Calculated properties

We ran rev-vdW-DF2 on the band of the antisymmetric N-C stretch of CH3 bonded to N (mixed with the rock of CH3 bonded to N; one mode per cell) at the reacting site after the step SiMe3(NMe2) → SiMe3* + NMe2* on adsorbate-free α-quartz SiO2(0001) closed by ≡Si-O-Si≡ bridges (simulation cell of 1.4 nm²) (remark: not checked against measurements; the product may have lower forms) and found that its IR intensity per cell with the field normal to the surface is 0.1 km/mol.